| crystal | system | functional | remark | transition level above valence band of monolayer WS2 (-1/-2) [eV] |
|---|---|---|---|---|
| O at an interstitial site near the interface between the WS2 monolayer and its amorphous HfO2 overlayer | 0.1 Å into the monolayer WS2 from interface 1, bonded to 1 S at charge 0, bonded to 1 H + 1 Hf at charge -2 | HISS | one site in one model; a metastable level in HSE06; the defect moves or rebonds away from this site; the same calculation in HSE06 missed its lab check | 0.25 |